{"formula": "Mn2TiS4", "sg": "Cm", "case": "+1.6% biaxial strain in (001), no Poisson relaxation", "xc": "WC", "magnetization M [μB/atom]": 1.32}
{"formula": "MnO4", "sg": "P2/m", "case": "spins antiparallel between neighbouring (001) planes", "xc": "r²SCAN+D3(BJ)", "magnetization M [μB/atom]": 0.00}
{"formula": "iron(II) sulfide", "sg": "P-6m2", "case": "lattice parameters set to TiS values", "xc": "DFT (PBEsol)", "magnetization M [μB/atom]": 1.41}
{"formula": "Fe2CoMn3", "sg": "P2/m", "case": "under biaxial strain of -1.5% in the (010) plane", "xc": "optB86b-vdW", "magnetization M [μB/atom]": 0.00}
{"formula": "ErAgIn", "sg": "P-62m", "xc": "DFT (PBEsol)", "magnetization M [μB/atom]": 0.86}
{"formula": "BaSrIrO4", "sg": "I4mm", "xc": "vdW-DF-C09", "magnetization M [μB/atom]": 0.03}
{"formula": "C10H24Cu2N4O8", "sg": "P-1", "xc": "HSE12s", "remark": "not the ground state", "magnetization M [μB/atom]": 0.04}
{"formula": "Co3NiCu2", "sg": "P4mm", "xc": "PBEsol+SOC", "magnetization M [μB/atom]": 0.91}
{"formula": "MnCu4S5", "sg": "I-4", "case": "+1% biaxial strain in the (001) plane", "xc": "BEEF-vdW", "remark": "doubtful: the smearing may have much effect on the result", "magnetization M [μB/atom]": 0.11}
{"formula": "VSnPtS6", "sg": "Cm", "xc": "N12-SX", "magnetization M [μB/atom]": 0.11}
{"formula": "MnSnSb2O8", "sg": "Cmmm", "xc": "DFT (PBEsol)", "remark": "not the ground state", "magnetization M [μB/atom]": 0.39}
{"formula": "NpCuSbO", "sg": "P4/nmm", "case": "+1.8% shear strain between [110] and [001]", "xc": "DFT (PBEsol)", "magnetization M [μB/atom]": 0.82}
{"formula": "Co4PtPdNi2", "sg": "Cmmm", "case": "under an applied pressure of 10 GPa", "xc": "DFT (PBEsol)", "magnetization M [μB/atom]": 1.12}
{"formula": "Heusler TiCo2Al", "sg": "Fm-3m", "case": "+1% uniaxial strain along [001]", "xc": "WC", "magnetization M [μB/atom]": 0.25, "measured": "unstrained TiCo2Al (L2_1, Fm-3m): saturation moment per atom 0.175 μB"}
{"formula": "Ni6CuGe", "sg": "P-6m2", "xc": "DFT (PBEsol)", "magnetization M [μB/atom]": 0.19}
{"formula": "FeV2TeO5", "sg": "Cm", "xc": "HSE06 hybrid DFT", "magnetization M [μB/atom]": 0.60}